Computed values

Within HSE06 on r2SCAN geometries, a Ga atom (bonded to 6 O; 3.98 Å from the defect) at an O vacancy (charge +2; the missing O was bonded to 3 In and 1 Ga; nearest metals In at 2.1 Å, Ga at 2.3 Å, In at 2.5 Å, In at 3.0 Å and Ga at 3.3 Å) in InGaZnO₄ in the amorphous phase (remark: such values missed their lab check; a learned potential made the glass; includes a lasting rearrangement of the glass) is found to have a C_Q(⁷¹Ga) of 15.2 MHz.